Within r2SCAN+rVV10, Y3BCl3 (I4_132, #214) is found to have a formation enthalpy of -1.83 eV atom⁻¹.
YZn5 (P6/mmm) was studied in DFT (r2SCAN), where its formation enthalpy equals -0.35 eV atom⁻¹.
Within DFT (r2SCAN), Li11ZrSb5 (Cm, #8) is found to have a formation enthalpy of -0.71 eV atom⁻¹.
Within DFT (r2SCAN), Ca4Sb2O9 (P-3c1, #165) is found to have a formation enthalpy of -2.57 eV atom⁻¹.